Simulation summary

Q: What does r2SCAN give for a substrate-free layer, 1.17 nm thick, parallel to the (10-10) plane of trigonal Pd2Al3 (space group P-3m1, #164) (10 atomic layers, both faces Al-terminated)?
A: The relaxed d_1,2 (top layer = 1) is 1.167 Å, the relaxed d_2,3 (top layer = 1) is 1.220 Å and the relaxed d_3,4 (top layer = 1) is 1.156 Å.

Task: estimate the PBEsol result for a substrate-free layer, 0.49 nm thick, parallel to the (110) plane of cubic Ni (nickel) (space group Fm-3m, #225) (4 atomic layers).
Answer: relaxed d_1,2 (top layer = 1) 1.088 Å, relaxed d_2,3 (top layer = 1) 1.299 Å and relaxed d_3,4 (top layer = 1) 1.088 Å